monoclinic Ba₄ZnGaN₄ (C2/m) was studied in DFT-r2SCAN, where its principal component of the electric field gradient at the gallium nucleus equals -23.48 10²¹ V/m², its EFG asymmetry parameter η at Ga equals 0.10, its ⁶⁹Ga nuclear quadrupole resonance frequency equals 48.62 MHz and its ⁶⁹Ga quadrupolar coupling constant C_Q equals 97.07 MHz.